DFT results

cubic ReO3 (Pm-3m), -2.25% uniaxial strain along [110], other dimensions held by DFT-PBE => mean Fermi velocity ⟨vF⟩ 8.887 10⁵ m/s
B11 TiAg (P4/nmm, No. 129) by DFT-r2SCAN (remark: doubtful) => mean Fermi velocity ⟨vF⟩ 4.115 10⁵ m/s
alpha-zirconium (P63/mmc, No. 194) by DFT-r2SCAN (remark: doubtful) => mean Fermi velocity ⟨vF⟩ 3.432 10⁵ m/s
CsCl-type MgPd (Pm-3m, No. 221), (001) biaxial strain, ε = +1% by MS2 (remark: doubtful) => mean Fermi velocity ⟨vF⟩ 6.707 10⁵ m/s, elastic strain energy -4.922 meV per atom